Crystal; Symmetry; System; Method; Result
ScPdGa4; P2_1/m, no. 11; Hg atom occupying a Ga lattice site (Hg(Ga)) (10-fold site), site fraction 1/16; DFT (r2SCAN); substitution energy 0.53 eV
BaSr3Zn8Al2Sn6; Fmm2, no. 42; -; DFT (r2SCAN); Ba2Zn4AlSn3–Sr2Zn4AlSn3 mixing energy (P-4m2 endmembers as reference) 2.542 meV atom⁻¹
Rh5In6; Immm; Pb substituting for In (12-fold site), 8.33% Pb; DFT (r2SCAN); "a-axis lattice constant 4.550 Å; lattice parameter b 6.285 Å; lattice parameter c 13.68 Å; ⟨d⟩ from the doped site to its 12 NNs 3.003 Å; atomic volume change ΔΩ/Ω0 0.935 %"
Bi3GaS3Se3; Pm; -; r²SCAN50; calculated E_gap 3.27 eV
Cu4Te2S; P2_1/m, no. 11; neutral Cu vacancy (V(Cu)) (site 2 of 3), 28 atoms per supercell, pure elements as reference; DFT (r2SCAN); ΔEf 0.49 eV
CuFeSe2; P-42m; Cd substituting for Cu (6-fold site), 1 in 8; DFT (PBEsol); "DOS near EF (about ±0.4 eV) 0.504 states/eV per atom; total magnetic moment per cell 0.000 μB; maximum local spin moment 2.853 μB"
Sc4Pd4SnPb; P4/m, no. 83; -; DFT (PBEsol); "DOS near EF (about ±0.4 eV) 0.521 states/eV per atom; Sc2Pd2Sn–Sc2Pd2Pb mixing energy (P4/mbm endmembers as reference) -0.473 meV atom⁻¹"
In2V2O7; C2/m; -; DFT (PBEsol); "a-axis lattice constant 6.319 Å; lattice parameter b 9.149 Å; lattice parameter c 5.135 Å; mass density 5.038 g/cm³; nearest-neighbor distance averaged over all atoms 1.852 Å; angle β between the conventional lattice vectors a and c 100.0 °"
Rh2ZnB; Cmcm, no. 63; (110)-oriented surface, 5.6 Å thick; DFT (PBEsol); surface energy σ 2.34 J m⁻²
AlB3N3As; Pm, no. 6; neutral N vacancy (V(N)) (site 2 of 3), calculated in a cell of 32 atoms; MS-B86bl; DOS near EF (about ±0.4 eV) 0.091 states/eV per atom
AgBC4PN3; R3m; -; MVS; hole effective mass mh* harmonically averaged over directions 2.143 m₀
Y2IrGe; P2_1/m, no. 11; (100)-oriented surface, 10.7 Å thick; PET-OMAD-S (machine-learned potential); surface energy σ 1.12 J m⁻²